Computed values

When tetragonal SrNbNO$_2$ (space group P4mm) is calculated with r²SCAN (remark: without LO-TO splitting), the highest zone-center phonon frequency is 834 cm⁻¹.
When rhombohedral ordered Ga$_{0.5}$Al$_{0.5}$N (space group R$\bar{3}$m) (+0.8% uniaxial strain along [11-20]) is calculated with PBEsol, the volume is 9 Å³ per atom.
We ran HSE06 on tetragonal FeCo$_2$AlC (space group P4/mmm) (+2% biaxial strain in the (100) plane, other dimensions held) and found that its density of states within about 0.2 eV of the Fermi level is 0.079 states/eV per atom, its spin polarisation near the Fermi level is 54.04 % and its largest spin moment on one atom is 2.657 μB.
We ran PBEsol on orthorhombic Ga$_3$AlPAs$_3$ (space group Pmm2) (+3% biaxial strain in the (001) plane, other dimensions held) and found that its energy relative to the unstrained cell is 19.42 meV/atom and its mean in-plane stress, positive in tension is 4.401 GPa.
When hexagonal CrGa$_2$ (space group P6/mmm) is calculated with HSE06, the density of states within about 0.2 eV of the Fermi level is 0.305 states/eV per atom, the spin polarisation near the Fermi level is -8.17 % and the largest spin moment on one atom is 4.056 μB.
When tetragonal Zr$_3$NbN$_4$ (space group I4/mmm) is calculated with HSE06, the density of states within about 0.2 eV of the Fermi level is 0.334 states/eV per atom.
We ran MS-PBEl on AgBPbO4 (space group I-4) (on the lattice of AgBGeO4) and found that its calculated band gap is 0.0 eV.
We ran r2SCAN+D3(BJ)-ATM on monoclinic Li$_2$HgSiS$_3$Se (space group Cm) and found that its volume is 21 Å³ per atom.
We ran HSE06 on monoclinic RbVBr$_6$ (space group C2/m) and found that its volume is 37 Å³ per atom.
We ran EAM (force field) on ZrAu2Al (space group Fm-3m) and found that its volume is 19 Å³ per atom.
We ran PET-MAD-S 1.6 (machine-learned potential) on orthorhombic Ga$_2$BP$_3$ (space group Cmc2$_1$) and found that its bulk modulus is 101 GPa.
We ran rev-vdW-DF2 on In3GaAl2N6 (space group P3m1) and found that its hole mass (harmonic mean over directions) is 0.301 m_e.
When orthorhombic Cu$_2$ZnI$_2$Cl$_2$ (space group Cmm2) is calculated with LDA, the mean electron effective mass is 0.24 electron masses.
When rhombohedral CdB$_2$SiO$_6$ (space group R$\bar{3}$) is calculated with HSE06, the mean electron effective mass is 0.57 electron masses.
We ran PET-OMAD-S (machine-learned potential) on trigonal RbMgSbI$_6$ (space group P312) (at 4 GPa) and found that its volume is 36 Å³ per atom.
We ran r²SCAN on MnCo2Zn4 (space group R-3m) (on the lattice of MnCo2Al4) (remark: doubtful: the cells may differ in a second way, such as a distortion that only some of them made, so their differences needn't come from the stated change) and found that its lowest optical phonon at the zone centre (negative if imaginary) is 98.03 cm⁻¹.
We ran PBEsol on HSE06 bands + spin-orbit coupling on monoclinic GeSi$_3$C$_3$Sn (space group Cm) (+0.5% biaxial strain in the (010) plane) (remark: doubtful) and found that its hole mobility at 300 K (normal to the strained plane) is 50.45 cm²/(V s).
We ran r²SCAN on orthorhombic Rb$_2$PtSe$_2$ (space group Immm) and found that its static dielectric constant is 9.
We ran r2SCAN+D3(BJ) on Rh3P3I4Cl2 (space group Cm) and found that its density is 5.620 g/cm³, its mean distance to the nearest neighbour is 2.384 Å, its lattice constant a is 6.293 Å, its lattice constant b is 10.92 Å, its lattice constant c is 8.438 Å and its β of the conventional cell is 93.03 °.
When tetragonal Mo$_3$Au$_2$ (space group I4/mmm) is calculated with r2SCAN+SOC, the density of states within about 0.2 eV of the Fermi level is 0.718 states/eV per atom.
We ran Stillinger-Weber (force field) on Cd3HgSeTe3 (space group R3m) and found that its shear modulus (Hill average) is 20.21 GPa, its Young's modulus (Hill average) is 52.73 GPa, its elastic constant C11 is 74.25 GPa, its elastic constant C12 is 31.49 GPa, its elastic constant C13 is 29.11 GPa and its elastic constant C33 is 77.05 GPa.
We ran PBEsol on trigonal Ba$_3$OS$_2$ (space group P$\bar{3}$m1) and found that its formation energy is -2.2 eV per atom.
We ran PBEsol on Sc2VZnN (space group P4/mmm) and found that its formation energy is -0.9 eV per atom.
We ran HSE06 on Na3AuI2 (space group I4/mmm) (remark: without LO-TO splitting) and found that its highest zone-center phonon frequency is 144 cm⁻¹.
When tetragonal SrMgHgN$_2$ (space group I4mm) is calculated with HSE12s, the calculated smallest direct gap is 1.611 eV and the hole mass (harmonic mean over directions) is 0.600 m_e.
We ran HSE06 on Zn3Se2Te (space group C222) and found that its calculated band gap is 2.1 eV.
When TiZr2N (space group Immm) is calculated with PET-MAD-S 1.6 (machine-learned potential), the formation energy is -1.0 eV per atom.
We ran HSE06+BSE on cubic Al$_3$BN$_4$ (space group P$\bar{4}$3m) (at 1.5 GPa) and found that its refractive index at 589 nm with excitons is 2.218.
We ran r2SCAN+D3(BJ) on Ga4TeSeS2 (space group #160) and found that its lowest optical phonon at the zone centre (negative if imaginary) is 18.66 cm⁻¹.
We ran HISS on cubic VZn$_3$ (space group Fm$\bar{3}$m) (remark: without LO-TO splitting) and found that its highest zone-center phonon frequency is 230 cm⁻¹.
We ran SevenNet-l3i5 (machine-learned potential) on orthorhombic Au$_2$Cu$_3$AgIn$_2$ (space group C222) and found that its shear modulus (Hill average) is 9.18 GPa, its Young's modulus (Hill average) is 26.76 GPa, its Poisson's ratio (Hill average) is 0.458, its longitudinal speed of sound in a polycrystal is 3.231 km/s, its transverse speed of sound in a polycrystal is 0.897 km/s and its elastic Debye temperature is 119.0 K.
When KRb3Br2Cl2F4 (space group Amm2) is calculated with LDA (remark: doubtful: it includes the strain energy of another functional's geometry), the energy of mixing from KRb3Cl4F4 and KRb3Br4F4 in the Amm2 structure is 0.553 meV/atom.